First-principles data

According to DFT (r2SCAN), Ir4Si5 (No. 11) has a width of the hyperbolic energy window of 0.21 eV, a metric chroma (C*) of 2, a perceptual lightness L* of 70, a color coordinate a* of -2, a yellowness (b*) of -1 and a lowest of the three principal plasma energies of 2.14 eV.
According to DFT (r2SCAN), YOF (No. 81) has a net spin moment of 0.00 Bohr magnetons per atom.
According to an independent-particle absorption spectrum (r²SCAN+rVV10, shifted to HSE06's gap), K8Pr6Se3S12 (P2) (remark: 4f levels left out) has a theoretical absorption onset relative to the band gap of 0.28 eV, a double refraction for 589 nm light of 0.485 and a real part of the complex refractive index at 589 nm of 2.42.
According to r²SCAN+rVV10, W3O13P2 (No. 38) has a ħω_p (max) of 4.62 eV and a plasma frequency anisotropy ωp,max/ωp,mid of 9.8.
According to G0W0 from r²SCAN (with r²SCAN's spin-orbit coupling added), SnIn2CdP4 (No. 82) has a theoretical minimum direct band gap (G0W0+SOC) of 1.16 eV and a theoretical energy difference between the lowest direct and fundamental quasiparticle gaps (G₀W₀ including spin–orbit coupling) of 0.00 eV.
At the hybrid DFT (HSE06) level, Cd2CN2S (No. 115) shows an atomic volume of 20.1 Å3/atom.
According to r²SCAN+U, PdCu2O3 (No. 15) has a G of 38 GPa and a Young's modulus (Y) of 105 GPa.
According to DFT (r2SCAN), TiLaN2 (No. 62) has an E_form of -1.69 eV atom⁻¹.
According to B3LYP, NaAlTi7O16 (Pmm2) has an E_form of -3.23 eV atom⁻¹.
At the r²SCAN+U level, Pd3Zn2O8 (No. 166) (nonmagnetic calculation) shows an atomic volume of 11.3 Å3/atom.
At the r²SCAN+rVV10 level, TiMgN2 (No. 122) shows a density ρ of 3.35 g/cm³, a formation energy with respect to competing phases of 149 meV atom⁻¹ and an E_coh per atom of 5.56 eV atom⁻¹.
According to hybrid DFT (HSE06), SnHfO4 (No. 31) has a theoretical bandgap energy of 4.11 eV.
According to r²SCAN+rVV10, CsNaGa2Sb8 (Pmn21) has a density ρ of 5.32 g/cm³, a formation energy with respect to competing phases of 18 meV atom⁻¹ and an E_coh per atom of 2.79 eV atom⁻¹.
According to r²SCAN+rVV10, Si2CN4 (No. 41) has a density ρ of 2.25 g/cm³, a formation energy with respect to competing phases of 101 meV atom⁻¹ and an E_coh per atom of 6.02 eV atom⁻¹.
According to DFT (r2SCAN), Be2Ni2P (No. 156) has a net spin moment of 0.00 Bohr magnetons per atom.
According to DFT (r2SCAN), Be3CuPd5 (No. 107) has an atomic volume of 12.0 Å3/atom.